La4Sb2AsN2 in C2/m
functional: r2SCAN+rVV10
5d-projected local density of states at the Fermi level per eV per lanthanum atom: 0.097
4f-projected local density of states at the Fermi level per eV per lanthanum atom: 0.059
5s-projected local density of states at the Fermi level per eV per antimony atom: 0.007
5p-projected local density of states at the Fermi level per eV per antimony atom: 0.75
4s-projected local density of states at the Fermi level per eV per arsenic atom: 0.001
4p-projected local density of states at the Fermi level per eV per arsenic atom: 0.42